Computed values

a-InZnO (In:Zn = 5:1), O atom (bonded to 4 In; 3.48 Å from the defect) at interstitial H (charge -1; as a hydroxyl; nearest metals In at 2.6 Å, In at 2.8 Å, In at 2.8 Å, In at 2.8 Å and In at 2.8 Å)
functional: r2SCAN
remark: not checked against measurements; a learned potential made the glass; it may ionize in a larger cell; metals trap two of the electrons, and in HSE06 such forms are almost never as stable as charge +1; includes a lasting rearrangement of the glass; without the cell's charged background, about 0.2 eV higher per unit of positive charge; with the core hole its sign may differ
ΔE_B(O 1s, initial state) with respect to the pristine-film O average: 0.38 eV
initial-state O 1s core-level binding energy shift relative to the same atom in the defect-free structure: 0.09 eV

a-GaZnO (Ga:Zn = 1:5), O atom (bonded to 1 Ga and 2 Zn; to 1 Ga and 3 Zn without the defect; 2.82 Å from the defect) at an O vacancy holding two H (charge 0; as two H on metals; the missing O was bonded to 1 Ga and 3 Zn; nearest metals Ga at 1.8 Å, Zn at 2.0 Å, Zn at 2.7 Å, Zn at 2.8 Å and Zn at 3.1 Å)
functional: r2SCAN
remark: not checked against measurements; a learned potential made the glass; with the core hole its sign may differ
ΔE_B(O 1s, initial state) with respect to the pristine-film O average: -0.28 eV
initial-state O 1s core-level binding energy shift relative to the same atom in the defect-free structure: 0.01 eV

amorphous In-Ga-Zn-O (In:Ga:Zn = 1:4:1), O atom (bonded to 1 In and 2 Ga; 3.07 Å from the defect) at interstitial H (charge -1; as H on metal; nearest metals In at 1.8 Å, In at 3.0 Å, Ga at 3.1 Å, Ga at 3.2 Å and Ga at 3.2 Å)
functional: r2SCAN
remark: not checked against measurements; a learned potential made the glass; usually not the lowest form at this charge; includes a lasting rearrangement of the glass; without the cell's charged background, about 0.2 eV higher per unit of positive charge; with the core hole its sign may differ
ΔE_B(O 1s, initial state) with respect to the pristine-film O average: 0.09 eV
initial-state O 1s core-level binding energy shift relative to the same atom in the defect-free structure: -0.06 eV

amorphous In-Zn oxide (In:Zn = 1:5), O atom (bonded to 4 Zn; 3.59 Å from the defect) at interstitial H (charge +1; as a hydroxyl; nearest metals Zn at 2.2 Å, Zn at 2.4 Å, Zn at 2.4 Å, Zn at 2.7 Å and In at 2.7 Å)
functional: r2SCAN
remark: not checked against measurements; a learned potential made the glass; includes a lasting rearrangement of the glass; without the cell's charged background, about 0.2 eV higher per unit of positive charge; with the core hole its sign may differ
ΔE_B(O 1s, initial state) with respect to the pristine-film O average: 0.27 eV
initial-state O 1s core-level binding energy shift relative to the same atom in the defect-free structure: 0.33 eV

amorphous In-Ga-Zn-O (In:Ga:Zn = 3:1:1), O atom (bonded to 2 In and 1 Ga; 2.96 Å from the defect) at an O vacancy (charge 0; the missing O was bonded to 3 In and 1 Zn; nearest metals In at 2.0 Å, In at 2.1 Å, Zn at 2.5 Å, In at 2.7 Å and Zn at 2.9 Å)
functional: r2SCAN
remark: not checked against measurements; a learned potential made the glass; it may ionize in a larger cell; with the core hole its sign may differ
ΔE_B(O 1s, initial state) with respect to the pristine-film O average: -0.37 eV
initial-state O 1s core-level binding energy shift relative to the same atom in the defect-free structure: -0.03 eV

a-GaZnO (Ga:Zn = 2:1), O atom (bonded to 2 Ga and 1 Zn; 3.73 Å from the defect) at interstitial H (charge -1; as a hydroxyl; nearest metals Ga at 2.4 Å, Zn at 2.5 Å, Zn at 3.1 Å, Ga at 3.1 Å and Zn at 3.2 Å)
functional: r2SCAN
remark: not checked against measurements; a learned potential made the glass; it may ionize in a larger cell; metals trap two of the electrons; without the cell's charged background, about 0.2 eV higher per unit of positive charge; with the core hole its sign may differ
ΔE_B(O 1s, initial state) with respect to the pristine-film O average: 0.18 eV
initial-state O 1s core-level binding energy shift relative to the same atom in the defect-free structure: -0.17 eV

amorphous In-Ga-Zn-O (In:Ga:Zn = 2:3:1), O atom (bonded to 2 Ga and 1 Zn; to 2 Ga and 2 Zn without the defect; 3.72 Å from the defect) at interstitial H (charge -1; as a hydroxyl; nearest metals Zn at 2.3 Å, Ga at 2.5 Å, In at 2.7 Å, In at 3.0 Å and Ga at 3.1 Å)
functional: r2SCAN
remark: not checked against measurements; a learned potential made the glass; it may ionize in a larger cell; metals trap two of the electrons, and in HSE06 such forms are almost never as stable as charge +1; includes a lasting rearrangement of the glass; without the cell's charged background, about 0.2 eV higher per unit of positive charge; with the core hole its sign may differ
ΔE_B(O 1s, initial state) with respect to the pristine-film O average: -0.08 eV
initial-state O 1s core-level binding energy shift relative to the same atom in the defect-free structure: -0.34 eV

a-InZnO (In:Zn = 1:3), O atom (bonded to 4 Zn; 3.24 Å from the defect) at an O vacancy with one H 2.4 Å away (charge -1; as H on metal; the missing O was bonded to 1 In and 3 Zn; the metals nearest to the vacant site are In at 1.7 Å, Zn at 1.8 Å, Zn at 2.0 Å, Zn at 2.3 Å and In at 3.3 Å)
functional: r2SCAN
remark: not checked against measurements; a learned potential made the glass; it may ionize in a larger cell; metals trap two of the electrons, and in HSE06 such forms are almost never as stable as charge +1; without the cell's charged background, about 0.2 eV higher per unit of positive charge; with the core hole its sign may differ
ΔE_B(O 1s, initial state) with respect to the pristine-film O average: 0.08 eV
initial-state O 1s core-level binding energy shift relative to the same atom in the defect-free structure: 0.09 eV

amorphous In-Ga-Zn oxide (In:Ga:Zn = 1:3:2), O atom (bonded to 1 In and 2 Ga; 3.67 Å from the defect) at an O vacancy (charge 0; the missing O was bonded to 1 In and 2 Ga; nearest metals Ga at 1.6 Å, Ga at 1.8 Å, In at 2.5 Å, Ga at 3.0 Å and Zn at 3.2 Å)
functional: r2SCAN
remark: not checked against measurements; a learned potential made the glass; with the core hole its sign may differ
ΔE_B(O 1s, initial state) with respect to the pristine-film O average: -0.08 eV
initial-state O 1s core-level binding energy shift relative to the same atom in the defect-free structure: 0.09 eV

amorphous In-Ga oxide (In:Ga = 1:1), O atom (bonded to 4 Ga; 3.24 Å from the defect) at interstitial H (charge -1; as H on metal; nearest metals Ga at 1.5 Å, In at 2.3 Å, Ga at 3.2 Å, In at 3.3 Å and Ga at 3.3 Å)
functional: r2SCAN
remark: not checked against measurements; a learned potential made the glass; usually not the lowest form at this charge; without the cell's charged background, about 0.2 eV higher per unit of positive charge; with the core hole its sign may differ
ΔE_B(O 1s, initial state) with respect to the pristine-film O average: 0.39 eV
initial-state O 1s core-level binding energy shift relative to the same atom in the defect-free structure: -0.17 eV

a-InGaO (In:Ga = 1:2), O atom (bonded to 1 In and 2 Ga; 3.52 Å from the defect) at an O vacancy holding one H (charge -1; as H on metal; the missing O was bonded to 3 Ga; nearest metals Ga at 2.0 Å, Ga at 2.0 Å, Ga at 2.6 Å, In at 3.2 Å and Ga at 3.3 Å)
functional: r2SCAN
remark: not checked against measurements; a learned potential made the glass; metals trap two of the electrons, and in HSE06 such forms are almost never as stable as charge +1; without the cell's charged background, about 0.2 eV higher per unit of positive charge; with the core hole its sign may differ
ΔE_B(O 1s, initial state) with respect to the pristine-film O average: -0.11 eV
initial-state O 1s core-level binding energy shift relative to the same atom in the defect-free structure: -0.41 eV

amorphous In-Ga-Zn-O (In:Ga:Zn = 3:2:1), O atom (bonded to 1 In and 2 Ga; 2.95 Å from the defect) at interstitial H (charge +1; as a hydroxyl; nearest metals Zn at 2.3 Å, Ga at 2.4 Å, In at 2.6 Å, Ga at 3.0 Å and In at 3.0 Å)
functional: r2SCAN
remark: not checked against measurements; a learned potential made the glass; without the cell's charged background, about 0.2 eV higher per unit of positive charge; with the core hole its sign may differ
ΔE_B(O 1s, initial state) with respect to the pristine-film O average: -0.28 eV
initial-state O 1s core-level binding energy shift relative to the same atom in the defect-free structure: 0.00 eV

amorphous InGaZnO4, O atom (bonded to 3 In; 2.41 Å from the defect) at interstitial H (charge +1; as a hydroxyl; nearest metals In at 2.5 Å, Zn at 2.5 Å, Zn at 2.5 Å, Ga at 2.8 Å and Zn at 3.1 Å)
functional: r2SCAN
remark: not checked against measurements; a learned potential made the glass; without the cell's charged background, about 0.2 eV higher per unit of positive charge; with the core hole its sign may differ
ΔE_B(O 1s, initial state) with respect to the pristine-film O average: -0.48 eV
initial-state O 1s core-level binding energy shift relative to the same atom in the defect-free structure: 0.23 eV

am-In2O3, O atom (bonded to 4 In; 3.32 Å from the defect) at an O vacancy (charge 0; the missing O was bonded to 4 In; nearest metals In at 1.9 Å, In at 2.0 Å, In at 2.4 Å, In at 2.5 Å and In at 3.6 Å)
functional: r2SCAN
remark: not checked against measurements; a learned potential made the glass; it may ionize in a larger cell; with the core hole its sign may differ
ΔE_B(O 1s, initial state) with respect to the pristine-film O average: 0.51 eV
initial-state O 1s core-level binding energy shift relative to the same atom in the defect-free structure: -0.12 eV

amorphous In-Ga-Zn-O (In:Ga:Zn = 5:1:6), O atom (bonded to 1 In and 2 Ga; 2.87 Å from the defect) at an O vacancy holding one H (charge +1; as H on metal; the missing O was bonded to 2 In and 2 Zn; nearest metals Zn at 2.0 Å, In at 2.1 Å, In at 2.1 Å, Ga at 3.7 Å and Ga at 3.7 Å)
functional: r2SCAN
remark: not checked against measurements; a learned potential made the glass; includes a lasting rearrangement of the glass; without the cell's charged background, about 0.2 eV higher per unit of positive charge; with the core hole its sign may differ
ΔE_B(O 1s, initial state) with respect to the pristine-film O average: 0.94 eV
initial-state O 1s core-level binding energy shift relative to the same atom in the defect-free structure: 0.06 eV

a-InGaO (In:Ga = 1:5), O atom (bonded to 2 In and 1 Ga; to 1 In and 2 Ga without the defect; 2.41 Å from the defect) at an O vacancy (charge +2; the missing O was bonded to 1 In and 2 Ga; nearest metals Ga at 2.4 Å, Ga at 2.6 Å, In at 2.6 Å, In at 3.0 Å and Ga at 3.1 Å)
functional: r2SCAN
remark: not checked against measurements; a learned potential made the glass; includes a lasting rearrangement of the glass; without the cell's charged background, about 0.2 eV higher per unit of positive charge; with the core hole its sign may differ
ΔE_B(O 1s, initial state) with respect to the pristine-film O average: -0.04 eV
initial-state O 1s core-level binding energy shift relative to the same atom in the defect-free structure: -0.41 eV

a-GaZnO (Ga:Zn = 5:1), O atom (bonded to 2 Ga and 1 Zn; 3.60 Å from the defect) at interstitial H (charge -1; as a hydroxyl; nearest metals Zn at 2.5 Å, Ga at 2.5 Å, Zn at 2.6 Å, Ga at 2.8 Å and Ga at 3.0 Å)
functional: r2SCAN
remark: not checked against measurements; a learned potential made the glass; metals trap two of the electrons; without the cell's charged background, about 0.2 eV higher per unit of positive charge; with the core hole its sign may differ
ΔE_B(O 1s, initial state) with respect to the pristine-film O average: -0.12 eV
initial-state O 1s core-level binding energy shift relative to the same atom in the defect-free structure: -0.10 eV

a-InGaO (In:Ga = 3:1), O atom (bonded to 4 In; 2.75 Å from the defect) at an O vacancy with one H 2.3 Å away (charge -1; as H on metal; the missing O was bonded to 3 In; the metals nearest to the vacant site are In at 1.3 Å, In at 2.0 Å, In at 2.5 Å, In at 3.7 Å and In at 3.8 Å)
functional: r2SCAN
remark: not checked against measurements; a learned potential made the glass; the structure isn't a minimum in HSE06; it may ionize in a larger cell; metals trap two of the electrons, and in HSE06 such forms are almost never as stable as charge +1; without the cell's charged background, about 0.2 eV higher per unit of positive charge; with the core hole its sign may differ
ΔE_B(O 1s, initial state) with respect to the pristine-film O average: -0.03 eV
initial-state O 1s core-level binding energy shift relative to the same atom in the defect-free structure: -0.14 eV

amorphous In-Ga-Zn-O (In:Ga:Zn = 4:1:1), O atom (bonded to 4 In; 3.88 Å from the defect) at interstitial H (charge -1; as H on metal; nearest metals In at 1.9 Å, In at 2.0 Å, In at 2.7 Å, In at 2.9 Å and In at 3.5 Å)
functional: r2SCAN
remark: not checked against measurements; a learned potential made the glass; usually not the lowest form at this charge; without the cell's charged background, about 0.2 eV higher per unit of positive charge; with the core hole its sign may differ
ΔE_B(O 1s, initial state) with respect to the pristine-film O average: 0.30 eV
initial-state O 1s core-level binding energy shift relative to the same atom in the defect-free structure: -0.12 eV

a-GaZnO (Ga:Zn = 1:1), O atom (bonded to 2 Ga and 1 Zn; 2.53 Å from the defect) at an O vacancy with one H 2.4 Å away (charge -1; as H on metal; the missing O was bonded to 1 Ga and 2 Zn; the metals nearest to the vacant site are Ga at 1.4 Å, Zn at 1.6 Å, Zn at 1.7 Å, Ga at 3.3 Å and Ga at 3.4 Å)
functional: r2SCAN
remark: not checked against measurements; a learned potential made the glass; metals trap two of the electrons; without the cell's charged background, about 0.2 eV higher per unit of positive charge; with the core hole its sign may differ
ΔE_B(O 1s, initial state) with respect to the pristine-film O average: -0.65 eV
initial-state O 1s core-level binding energy shift relative to the same atom in the defect-free structure: -0.30 eV

a-InGaO (In:Ga = 2:1), O atom (bonded to 3 In and 1 Ga; 3.11 Å from the defect) at interstitial H (charge -1; as H on metal; nearest metals In at 2.0 Å, In at 2.0 Å, Ga at 3.0 Å, Ga at 3.2 Å and In at 3.5 Å)
functional: r2SCAN
remark: not checked against measurements; a learned potential made the glass; usually not the lowest form at this charge; includes a lasting rearrangement of the glass; without the cell's charged background, about 0.2 eV higher per unit of positive charge; with the core hole its sign may differ
ΔE_B(O 1s, initial state) with respect to the pristine-film O average: -0.17 eV
initial-state O 1s core-level binding energy shift relative to the same atom in the defect-free structure: -0.06 eV

amorphous In-Ga-Zn-O (In:Ga:Zn = 10:1:1), O atom (bonded to 3 In; 3.02 Å from the defect) at an O vacancy holding one H (charge -1; as H on metal; the missing O was bonded to 3 In and 1 Ga; nearest metals In at 1.8 Å, Ga at 1.9 Å, In at 2.4 Å, In at 2.8 Å and In at 3.4 Å)
functional: r2SCAN
remark: not checked against measurements; a learned potential made the glass; it may ionize in a larger cell; metals trap two of the electrons, and in HSE06 such forms are almost never as stable as charge +1; without the cell's charged background, about 0.2 eV higher per unit of positive charge; with the core hole its sign may differ
ΔE_B(O 1s, initial state) with respect to the pristine-film O average: -0.22 eV
initial-state O 1s core-level binding energy shift relative to the same atom in the defect-free structure: 0.08 eV

amorphous In-Ga-Zn oxide (In:Ga:Zn = 1:1:2), O atom (bonded to 1 In, 1 Ga and 2 Zn; 2.98 Å from the defect) at an O vacancy holding one H (charge -1; as H on metal; the missing O was bonded to 2 In and 2 Zn; nearest metals Zn at 1.9 Å, In at 2.1 Å, Zn at 2.7 Å, In at 3.0 Å and Ga at 3.2 Å)
functional: r2SCAN
remark: not checked against measurements; a learned potential made the glass; metals trap two of the electrons, and in HSE06 such forms are almost never as stable as charge +1; without the cell's charged background, about 0.2 eV higher per unit of positive charge; with the core hole its sign may differ
ΔE_B(O 1s, initial state) with respect to the pristine-film O average: 0.42 eV
initial-state O 1s core-level binding energy shift relative to the same atom in the defect-free structure: 0.12 eV

a-GaZnO (Ga:Zn = 1:2), O atom (bonded to 2 Ga and 2 Zn; 2.79 Å from the defect) at an O vacancy holding one H (charge -1; as H on metal; the missing O was bonded to 2 Ga and 1 Zn; nearest metals Zn at 1.8 Å, Ga at 1.9 Å, Ga at 2.1 Å, Zn at 2.7 Å and Ga at 3.4 Å)
functional: r2SCAN
remark: not checked against measurements; a learned potential made the glass; metals trap two of the electrons, and in HSE06 such forms are almost never as stable as charge +1; without the cell's charged background, about 0.2 eV higher per unit of positive charge; with the core hole its sign may differ
ΔE_B(O 1s, initial state) with respect to the pristine-film O average: -0.18 eV
initial-state O 1s core-level binding energy shift relative to the same atom in the defect-free structure: -0.02 eV